1. bare C54-TiSi2(001), Ta atom (bonded to 5 Cl, and to 2 Si and 2 Ti of the surface) of intact adsorbed TaCl5, coverage 0.64 per nm²: r²SCAN on r²SCAN+rVV10 geometries (remark: the thin slab distorts; the surface is metastable, as it has a lower form; at best metastable, as a reacted form is lower) ground-state partial charge on Ta from Bader analysis 1.71 e, final-state partial charge on Ta from Bader analysis, including the charge of the core hole 1.16 e, increase in the adsorbate's Bader electron population with the core hole (an overestimate of the charge transfer) 1.34
2. bare Si(100), with buckled dimers (p(2×2)), Ta atom (in C8H24N4Ta; bonded to 4 N, and to Si of the surface) of reacted Ta(NMe2)5 (split into C6H18N3Ta (on Si) and 2 × C2H6N (on Si)), coverage 0.85 per nm²: r²SCAN on r²SCAN+rVV10 geometries (remark: other products may be lower) ground-state partial charge on Ta from Bader analysis 2.13 e
3. bare (110)-oriented tantalum surface, surface Ta atom (bonded to 10 Ta, and to S of the adsorbate; level with the adsorbate-free surface's top heavy atom; one of 3 alike) beside reacted EtSH (split into C2H5S (on Ta) and H (on Ta)), coverage 0.81 per nm²: r²SCAN on r²SCAN+rVV10 geometries (remark: other products may be lower) ground-state partial charge on Ta from Bader analysis 0.12 e, final-state partial charge on Ta from Bader analysis, including the charge of the core hole -0.59 e, max–min spread in initial-state Ta 4f7/2 chemical shifts among like atoms 0.28 eV
4. one Ta atom on free-standing monolayer 1H-MoS2 with O in place of one S of the upper face, where it lands from above: r²SCAN+rVV10 net atomic charge of Ta from Bader analysis 1.47 e, Hirshfeld spin population of Ta, N↑ − N↓ 1.06 μ_B, spin moment of the whole cell (N↑ − N↓) 1 μ_B, nearest-neighbor Ta–O distance 1.84 Å, nearest-neighbor Ta–S distance 2.42 Å, nearest-neighbor Ta–Mo distance 2.54 Å
5. bare cubic TaN(100), distorted, surface Ta atom (bonded to H and 5 N; 0.6 Å below the adsorbate-free surface's top heavy atom; one of 2 alike) beside intact adsorbed SiH4, coverage 0.65 per nm²: r²SCAN on r²SCAN+rVV10 geometries (remark: the thin slab distorts; the surface is metastable, as it has a lower form; at best metastable, as a reacted form is lower) ground-state partial charge on Ta from Bader analysis 1.81 e, final-state partial charge on Ta from Bader analysis, including the charge of the core hole 1.30 e
6. one Ta atom on free-standing monolayer 1T-PtSe2 with one Se vacancy in the upper face, where it lands from above: r²SCAN+rVV10 net atomic charge of Ta from Bader analysis 1.45 e, Hirshfeld spin population of Ta, N↑ − N↓ 0.92 μ_B, spin moment of the whole cell (N↑ − N↓) 1 μ_B, nearest-neighbor Ta–Pt distance 2.45 Å
7. TaC(001)/m-HfO2(001)/TaC(001) stack, Ta atom (bonded to 1 O at 2.19 Å and 5 C at 2.20 to 2.30 Å; in the electrode's outer plane) in a stack: DFT (r2SCAN) (remark: one small model of the interface) Bader partial charge q of tantalum (ground state) 2.14 e
8. Rh (Fm-3m), Ta on Rh's site at the intrinsic stacking fault on (111): DFT (r2SCAN) QTAIM charge of Ta in the site adjacent to the fault plane 1.61 e, nearest-neighbour distance of Ta at the site closest to the fault plane 2.675 Å, Bader charge on Ta in the bulk-like region far from the fault 1.62 e, distance between Ta and its closest neighboring atom, far from the fault 2.681 Å, V_rel (far from the fault) 3.5 Å^3
9. single Ta atom on freestanding 1H-WS2 monolayer with two adjacent S vacancies in the top S layer, where it lands from below: r²SCAN+rVV10 net atomic charge of Ta from Bader analysis 1.36 e, Hirshfeld spin population of Ta, N↑ − N↓ 0.56 μ_B, spin moment of the whole cell (N↑ − N↓) 1 μ_B, nearest-neighbor Ta–S distance 2.23 Å, nearest-neighbor Ta–W distance 2.47 Å
10. TaN(001)/a-HfO2/TaN(001) stack with 4.8 extra O atoms per nm², Ta atom (bonded to 5 N at 2.17 to 2.27 Å and 1 Ta at 2.85 Å; 2.1 Å from the defect's centre; 4.5 Å into the electrode from the electrode's outer plane) at an N vacancy (4.4 Å into the electrode from the electrode's outer plane) in a stack: DFT (r2SCAN) (remark: one small model of the interface; the stack has a lower, rebuilt form) Bader partial charge q of tantalum (ground state) 1.49 e
11. TaN(001)/a-SiO2/TaN(001) stack with 4.0 extra O atoms per nm², Ta atom (bonded to 1 O at 1.97 Å and 5 N at 2.13 to 2.40 Å; in the electrode's outer plane) in a stack: DFT (r2SCAN) (remark: one small model of the interface) Bader partial charge q of tantalum (ground state) 2.29 e
12. amorphous HfO2 with 6.7 OH per nm², Ta atom (bonded to 5 Cl, and to O of the surface) of intact adsorbed TaCl5, coverage 0.84 per nm²: r²SCAN on r²SCAN+rVV10 geometries (remark: one small patch, and a learned potential made the glass; a bond of the surface opens) ground-state partial charge on Ta from Bader analysis 2.62 e, final-state partial charge on Ta from Bader analysis, including the charge of the core hole 2.35 e, increase in the adsorbate's Bader electron population with the core hole (an overestimate of the charge transfer) 0.31